First-principles data

With r2SCAN molecular dynamics, we obtain for a recoiling N atom in Si3N4 (β-Si3N4 structure, on a threefold axis, bonded to 3 Si, 182-atom cell at 0 K, kicked about 3° off [11-20], 22° from pointing at a bonded neighbour, on a line that passes 0.2 Å from the N atom 4.8 Å ahead) (remark: not checked against measurements; from the kinematics of one head-on collision with a free atom) a threshold Xe ion energy for any lasting displacement damage of 89.3 eV and a minimum incident electron energy to transfer the threshold displacement energy (any surviving defect) of 170 keV.
Calculations on interstitial Na in HfO2 in P42/nmc with DD-RSH-CAM (remark: this charge state isn't settled) yield a r_min(Na–O), charge state q = -1 of 2.12 Å.
Calculations on an O atom (neighbours Ga at 1.89 Å (which has 4 O), Ga at 1.90 Å (3 O), Ga at 2.05 Å (6 O), Ga at 2.34 Å (5 O); 3.51 Å from the defect) at an O vacancy holding one H (charge 0; as H on metal; the missing O was bonded to 3 Ga; nearest metals Ga at 1.6 Å, Ga at 2.1 Å, Ga at 2.1 Å, Zn at 3.4 Å and Ga at 3.5 Å) in amorphous Ga-Zn oxide (Ga:Zn = 2:1) with HSE06 on r2SCAN geometries (remark: not checked against measurements; a learned potential made the glass; this form is never the stable one in HSE06) yield a ¹⁷O isotropic hyperfine coupling constant of -38.8 MHz, a smallest-magnitude principal value of the ¹⁷O hyperfine tensor of -30.2 MHz, a ¹⁷O hyperfine coupling Ayy (intermediate-magnitude principal value) of -30.4 MHz and a largest-magnitude principal component of the oxygen-17 hyperfine interaction of -55.7 MHz.
Calculations on an extra Sr atom in hydrogenated amorphous silicon nitride (SiN:H) with 20% H (charge 0, mean over cells' lowest sites) with r²SCAN (remark: not checked against measurements; the glass is a bond-switching model; the guest binds to a flaw of the glass in some cells) yield a solution energy relative to bulk Sr of -2.51 eV and an E_sol (ref. free Sr atom) of -4.34 eV.
Calculations on Sc on Zn's site at the I2 stacking fault on (0001) in ZnO in P6₃mc (in the q = +1 charge state) with r²SCAN yield a scandium Bader net charge at the nearest site to the fault plane of 2.02 e, a nearest-neighbour distance of Sc at the site closest to the fault plane of 1.988 Å, a Q_Bader(Sc), far from the fault of 2.03 e and a distance between Sc and its closest neighboring atom, far from the fault of 1.988 Å.
Calculations on gaseous TaH2Cl3 (name: trichlorodihydridotantalum) with B2GP-PLYP-D3(BJ)//ωB97X-D3(BJ) (remark: not checked against measurements) yield a vertical ionization potential of 10.59 eV, an adiabatic ionization potential with rearrangement of the cation of 8.40 eV, an E(neutral) − E(anion) with both at the neutral equilibrium geometry of 1.41 eV, an adiabatic EA of 1.74 eV and a vertical photodetachment energy of the anion of 2.05 eV.
Calculations on XeF₂ on the bare iridium (111) surface (coverage 0.98 per nm², reacted: split into Xe (on Ir) and 2 × F (on Ir), 2 Xe-F bonds opened) with r2SCAN+rVV10 yield a minimum Xe-Ir distance between adsorbate Xe and surface Ir of 3.01 Å and a minimum F-Ir distance between adsorbate F and surface Ir of 1.94 Å.
Calculations on C₂H₆ adsorbed on the (111) facet of CoSi₂ with Si as the terminating layer with optB88-vdW//rev-vdW-DF2 (remark: the same calculation in rev-vdW-DF2 missed its lab check on binding energies) yield a harmonic Gibbs free energy of adsorption at 10 Pa and 200 °C of 0.68 eV, a harmonic Gibbs free energy of adsorption at 10 Pa and 300 °C of 0.87 eV and a harmonic Gibbs free energy of adsorption at 10 Pa and 400 °C of 1.04 eV.
With optB88-vdW//r2SCAN+rVV10, we obtain for the reaction O-H* + Ru(EtCp)2 → O-Ru(EtCp)* + EtCpH (Ru(EtCp)2 = bis(ethylcyclopentadienyl)ruthenium) at a full inhibitor layer of (dimethylamino)trimethylsilane (bound by SiMe3(NMe2) + H* → SiC3H9* + C2H7N; 2.5 per nm²) on hydroxylated α-cristobalite SiO₂(101) (4.9 single silanols/nm²) (simulation cell cross-section 1.63 nm²) (remark: not checked against measurements) a final-state energy with products adsorbed, relative to reactants at infinite separation of 2.17 eV and a ΔE, separated reactants → separated products of 2.18 eV.
Calculations on gaseous Ge(tBu)Cl3 (name: (tert-butyl)trichlorogermane) with ωB97M-V//ωB97X-D3(BJ) (remark: not checked against measurements) yield a vertical ionization potential of 10.35 eV, an adiabatic ionization potential of 9.43 eV, an adiabatic EA of 1.22 eV and a vertical photodetachment energy of the anion of 2.90 eV.
With r²SCAN, we obtain for LuPtSi in Pnma (r2SCAN-relaxed structure, b < a < c) a ballistic conductance per unit area across the (111) plane of 0.511 ×10¹⁵ S/m².
With r²SCAN, we obtain for a Si dangling bond (backed by two Si and one O) near the interface of SiO2 on Si(001) (1.2 Å into the Si from interface 1, total charge 0, reaction: Si• + HCl → Si-Cl + H) (remark: one path at one site in one model; the released atom ends up bonded, not free; an end point may not be fully relaxed; not checked against measurements) a total-energy change from separated reactants to separated products of 0.19 eV.